When a (001) slab of tetragonal GaSc2N3 (space group I4/mmm, no. 139) (6.6 Å film) is calculated with DFT-LDA, the ionization energy is 3.82 eV. Experimentally, GaN (P63mc) has an ionisation energy of 7.5 eV (p-type; sum of electron affinity and band gap). We ran DFT (PBE) on the (110) surface of zinc-blende GaN (space group F-43m) (4.8 Å film) and found that its ionization energy is 5.43 eV. When a 2D sheet of ZnHgCl4 is calculated with HSE03, the ionization energy is 8.22 eV. We ran DFT (PBEsol) on a 2D sheet of GaIn5Te4Se2 and found that its ionization energy is 5.52 eV. When the (11-20) surface of BeMgO2 (space group P3m1) (7.6 Å film) is calculated with DFT (PBEsol), the ionization energy is 5.38 eV. When ZnO (P63mc) is measured, the ionisation energy is 7.82 eV (photothreshold). We ran r2SCAN meta-GGA on a (100) slab of tetragonal ZnO (space group P42/mnm, no. 136) (11.0 Å film) and found that its ionization energy is 5.74 eV. When a (001) film of PbSe (about 9 Å thick, with Ge for the outermost Pb) is calculated with DFT-LDA, the ionization energy is 5.37 eV. We ran r2SCAN+rVV10 on a 2D sheet of orthorhombic TiZrN2I2 (space group Pmm2, no. 25) (1 layer) (remark: doubtful) and found that its ionization energy is 5.79 eV.